Simulation summary

According to PBE, AsGa2In2N3 in No. 6 has a lattice parameter a of 5.862 Å, a unit-cell parameter b of 3.582 Å and a cell length c of 6.288 Å.

At the r²SCAN level, the point defect Ga(Ge) (site 1 of 2) in ordered TiGe0.5Si1.5 in No. 3 (1 out of 6) shows a substitutional energy of 0.13 eV.

At the PBE+D3(BJ) level, As in No. 64 shows a DOS near E_F (about ±0.4 eV) of 0.126 states/eV per atom.

At the PBEsol level, a sheet of As4Te3Se3 (remark: doubtful) shows an IP of 4.65 eV.